Computed values

Ca2Al7 [R-3m] | r2SCAN | intensity reflection coefficient at 450 nm: 69 % | intensity reflection coefficient at 550 nm: 69 % | intensity reflection coefficient at 633 nm: 69 % | intensity reflection coefficient at 650 nm: 69 %
AgAuSb4 [P21/c] | r2SCAN+rVV10 | interband imaginary permittivity ε″ at 0.5 eV: 62 | interband imaginary permittivity ε″ at 0.75 eV: 40 | interband imaginary permittivity ε″ at 1 eV: 31 | interband imaginary permittivity ε″ at 1.25 eV: 40 | interband imaginary permittivity ε″ at 1.5 eV: 42 | interband imaginary permittivity ε″ at 2 eV: 29